- ZrTaN3 (space group Pnma), (100) surface: DFT-r2SCAN surface energy σ 1.22 J m⁻²
- Gd2VO2Se2 (space group R-3m), (10-17) surface: DFT-r2SCAN surface energy σ 0.97 J m⁻²